Simulation summary

crystal; space group; case; method; remark; result
In2GaP2Sb; Imm2; (010) surface, 18.8 Å film; PET-OMat-S (machine-learned potential); -; surface energy 0.58 J/m²
CaLa3Te4; Cmmm, orthorhombic; neutral antisite Ca on the La sublattice (CaLa) (site 1 of 2), supercell size: 32 atoms, reference: pure elements; SevenNet-0 (machine-learned potential); -; formation energy -0.24 eV
CoRuCu16; C2/m, monoclinic; -; r2SCAN; -; magnetic moment 0.12 μB per atom
Zr3Ta2C5(100) surface; C2/m, monoclinic; 9.3-Å-thick slab; HSE06; -; work function 4.62 eV
MgAgInSe3(010) surface; Cm, monoclinic; 6.4-Å-thick slab; HSE06; -; electron affinity 3.89 eV
Ta2RuSi2; C2/m, monoclinic; Ge incorporated on the Si sublattice (GeSi), 1 in every 12 substituted; rev-vdW-DF2; doubtful: it includes the strain energy of another functional's geometry; substitution energy 1.02 eV
GeBiTe3; P21/m, monoclinic; two-dimensional crystal, 1 layer thick; MS-B86bl; doubtful: it includes the strain energy of another functional's geometry; formation energy -0.08 eV per atom
Mn2CoAl; F-43m; In substituting for Co, 1 in 8; AM05; doubtful; "net spin moment of the cell 52.08 μB; largest spin moment on one atom 3.246 μB"